Computed values

1. PtRh, (10-11)-oriented film, about 9 Å thick ({533} on the underlying cubic axes), with Ag for the outermost Pt: HSE06 density of states within about 0.2 eV of the Fermi level 0.794 states/eV per atom
2. FeRuZrSc(110) surface (F-43m), 8.9 Å film: PBEsol density of states within about 0.2 eV of the Fermi level 1.102 states/eV per atom, spin polarisation near the Fermi level -36.04 %, largest spin moment on one atom 1.993 μB
3. SnWV(101) surface (I4/mmm), 6.2 Å film: AM05 density of states within about 0.2 eV of the Fermi level 0.962 states/eV per atom
4. Zn5CuAg4(110) surface (P4/mmm), 8.4 Å film: HSE06 (remark: doubtful) density of states within about 0.2 eV of the Fermi level 0.184 states/eV per atom